Pd4AuTe (#65) was studied in r2SCAN meta-GGA, where its mean Bader charge (Pd) equals -0.05 e, its mean Bader charge (Au) equals -0.16 e and its mean Bader charge (Te) equals 0.38 e.
Within r2SCAN+rVV10, TiGeSe3 (#2) is found to have a bulk modulus of 36 GPa.
Within r2SCAN meta-GGA, K2CrO3(SO4) (P21/c) is found to have a mean Bader basin volume (K) of 19.6 Å³, a mean Bader basin volume (Cr) of 7.3 Å³, a mean Bader basin volume (S) of 3.8 Å³ and a mean Bader basin volume (O) of 17.6 Å³.
La7Rh3 (#186) was studied in r2SCAN meta-GGA, where its electrons per atom (filled shells, La 5d) equals 2.2, its band centre from the Fermi level (filled shells, La 5d) equals -1.55 eV, its electrons per atom (filled shells, La 4f) equals 0.2, its band centre from the Fermi level (filled shells, La 4f) equals -1.67 eV, its electrons per atom (filled shells, Rh 4d) equals 8.3 and its band centre from the Fermi level (filled shells, Rh 4d) equals -2.58 eV.